DFT results

Within r²SCAN+rVV10, InMe3 adsorbed on hydroxylated α-Al2O3(0001), with 15.3 bridging OH per nm² (molecular adsorption, coverage 0.73 nm⁻²) (remark: not checked against measurements) is found to have a binding energy to the surface (negative if bound) of -1.29 eV.
Within r²SCAN+rVV10, SiH₃ adsorbed on the amorphous SiO₂ surface carrying 4.1 OH per square nanometre (molecular adsorption, coverage 0.69 nm⁻²) (remark: this method missed its lab check; one small patch, and a learned potential made the glass; the surface is metastable, as it has a lower form) is found to have a binding energy to the surface (negative if bound) of -0.34 eV.
Within ωB97M-V//r²SCAN+rVV10, SiMe3F adsorbed on amorphous HfO2 with 6.7 OH per nm² (molecular adsorption, coverage 0.84 nm⁻²) (remark: not checked against measurements; one small patch, and a learned potential made the glass) is found to have a binding energy to the surface (negative if bound) of -0.95 eV.
iPr-dad adsorbed on Ni/Si-terminated NiSi(111) (iPr-dad: 1,4-diisopropyl-1,4-diazabutadiene) was studied in rev-vdW-DF2 (remark: this method missed its lab check; the surface itself rearranges), where its ΔE_ads (negative for stable adsorption) equals -3.49 eV and its formation energy E_f with respect to gaseous CH₄, NH₃ and H₂ equals 4.80 eV.
AlCl3 adsorbed on Si(111), with one Cl on each top Si atom (coverage 0.87 per nm², intact) was studied in r²SCAN+rVV10 (remark: not checked against measurements; counts from the monomer, though the vapour can be largely dimers), where its binding energy to the surface (negative if bound) equals -0.36 eV.
Within HSE06-D3//r²SCAN+rVV10, AlCl3 adsorbed on fluorinated rutile SnO2(110), with 4.7 terminal F and 4.7 bridging F per nm² (coverage 0.78 per nm², intact) (remark: not checked against measurements; the gap nearly closes, so it's sensitive to the cell and method; depends on the slab's thickness; counts from the monomer, though the vapour can be largely dimers; at best metastable, as a reacted form is lower in r2SCAN+rVV10) is found to have a binding energy to the surface (negative if bound) of -1.32 eV.
Within RPBE//rev-vdW-DF2, Al/Ni-terminated NiAl(110) with adsorbed CH₃NCH₂ (remark: the same calculation in rev-vdW-DF2 missed its lab check) is found to have a ΔE_ads (negative for stable adsorption) of -0.16 eV and a formation energy E_f with respect to gaseous CH₄, NH₃ and H₂ of 3.16 eV.
Within rev-vdW-DF2, MoOI3 adsorbed on Mo(110) precovered with 14.3 Si per nm² (1.12 nm² cell) (remark: this method missed its lab check on clean surfaces) is found to have a ΔE_ads (negative for stable adsorption) of -3.16 eV.
Si(OEt)4 adsorbed on 4H-SiC(0001), with one OH on each top Si atom (molecular adsorption, coverage 0.56 nm⁻²) was studied in r²SCAN+rVV10 in VASP (remark: not checked against measurements; an idealized termination), where its binding energy to the surface (negative if bound) equals -0.97 eV.
Within RPBE//rev-vdW-DF2, Pt(MeCp)(CH3)3 adsorbed on Si-terminated PtSi(011) (axes b < a < c) precovered with 3.8 N(CH3)2 per nm² (A = 1.58 nm²) (remark: the same calculation in rev-vdW-DF2 missed its lab check on clean surfaces) is found to have a ΔE_ads (negative for stable adsorption) of 0.35 eV.
Within rev-vdW-DF2, Ti(OiPr)4 adsorbed on bare Ru(0001) (molecular adsorption, coverage 0.63 nm⁻²) (remark: the same calculation in r2SCAN+rVV10 missed its lab check) is found to have a binding energy to the surface (negative if bound) of -2.70 eV.
Within RPA@PBEsol//r²SCAN+rVV10, SiH₄ adsorbed on bare θ-TaN(0001), ending in Ta (molecular adsorption, coverage 1.12 nm⁻²) (remark: not checked against measurements; the surface is metastable, as it has a lower form; at best metastable, as a reacted form is lower in r2SCAN+rVV10) is found to have a binding energy to the surface (negative if bound) of -2.79 eV.
H₂O* on bixbyite Y₂O₃(111) fluorinated with 3.1 bridging F per nm² (molecular adsorption, coverage 0.52 nm⁻²) was studied in RPA@PBEsol//r²SCAN+rVV10 (remark: not checked against measurements), where its binding energy to the surface (negative if bound) equals -1.00 eV.
Within HSE06-D3//r²SCAN+rVV10, HfCp(NMe2)3 adsorbed on bare bixbyite In2O3(111) (coverage 0.56 per nm², intact) (remark: not checked against measurements) is found to have a binding energy to the surface (negative if bound) of -2.75 eV.
Within RPBE//rev-vdW-DF2, RuF₃ adsorbed on the CH₃-precovered Al-terminated RuAl(100) surface (5.6 CH₃/nm²) (A = 1.07 nm²) (remark: the same calculation in rev-vdW-DF2 missed its lab check on clean surfaces; the layer rearranges into a higher form than its reference, and a lower one may exist) is found to have a ΔE_ads (negative for stable adsorption) of -5.31 eV.
MeNH2 adsorbed on bare Rh(111) (coverage 1.01 per nm², intact) was studied in RPBE (remark: the same calculation in r2SCAN+rVV10 missed its lab check), where its binding energy to the surface (negative if bound) equals -0.64 eV.